Computed values

Q: What does HSE06 give for a nearest-neighbor Be_{Al}–V_{Al} pair in wurtzite AlN (space group #186) (charge -1, spin 3/2, about Cs symmetry, nucleus: Al with 4 N at 1.85 to 1.90 Å, 3.79 Å from the atom with the most spin, mean of 2 alike) (remark: a state with opposed spins is lower; the ground state is unsure)?
A: The quadrupole coupling eQVzz/h of ²⁷Al is -3.46 MHz, the field-gradient asymmetry η is 0.62, the net spin on the atom (in its Voronoi cell) is -0.001 electrons, the net s spin on the atom (in its PAW sphere) is -0.002 electrons, the net p spin on the atom (in its PAW sphere) is -0.003 electrons and the net d spin on the atom (in its PAW sphere) is 0.004 electrons.

Task: estimate the r2SCAN on HSE06 geometries result for a nearest-neighbor Hf_{Al}–Zn_{Al} pair in α-Al2O3 (charge -1, spin 1/2, about C1 symmetry, nucleus: Al with 6 O at 1.81 to 2.00 Å, 3.27 Å from the atom with the most spin).
Answer: quadrupole coupling eQVzz/h of ²⁷Al -3.68 MHz and net spin on the atom (in its Voronoi cell) 0.006 electrons

Q: What does HSE06 give for Al on B's site next to Al on B's site in h-BN (space group P63/mmc) (at the measured lattice, charge +1, spin 1/2, about C2 symmetry, nucleus: Al with 4 N at 1.75 to 2.02 Å, part of the defect, 1.8 Å from the atom with the most spin, mean of 2 alike)?
A: The quadrupole coupling eQVzz/h of ²⁷Al is -12.7 MHz, the field-gradient asymmetry η is 0.50, the net spin on the atom (in its Voronoi cell) is 0.001 electrons, the net s spin on the atom (in its PAW sphere) is -0.004 electrons, the net p spin on the atom (in its PAW sphere) is -0.002 electrons and the net d spin on the atom (in its PAW sphere) is 0.009 electrons.

Task: estimate the PBEsol on HSE06 geometries result for a nearest-neighbor Al_{In}–Zn_{In} pair in bixbyite In2O3 (space group #206) (charge 0, spin 1/2, on the In site with 6 O at a mean 2.18 Å and the In site with 6 O at a mean 2.19 Å, about C1 symmetry, nucleus: Al with 6 O at 1.91 to 2.02 Å, part of the defect, 1.99 Å from the atom with the most spin) (remark: a lower, rearranged state exists).
Answer: quadrupole coupling eQVzz/h of ²⁷Al 4.41 MHz and net spin on the atom (in its Voronoi cell) -0.007 electrons

Q: What does r2SCAN on HSE06 geometries give for a nearest-neighbor Al_{C}–Mg_{C} pair in cubic diamond (C) (charge +1, spin 1, about C3v symmetry, nucleus: Al with 9 C at 1.78 to 2.11 Å and 1 Mg at 2.12 Å, part of the defect, 3.63 Å from the atom with the most spin)?
A: The quadrupole coupling eQVzz/h of ²⁷Al is 10.4 MHz and the net spin on the atom (in its Voronoi cell) is 0.002 electrons.